Simulation summary

Crystal	Case	Functional	Remark	Nitrogen 1s electron binding energy below the Fermi level after calibration against a single experimental peak [eV]
Ru(0001)-(2×2) with 0.25 ML of O in hcp sites	N atom (bonded to 2 C and Hf; one of 2 alike) of intact adsorbed HfCp(NMe2)3, surface concentration Γ = 0.99 nm⁻²	RPBE ΔSCF on r2SCAN+rVV10 geometries	its lab check passed, but had no case like this; the hole is probably overscreened in this small cell	397.74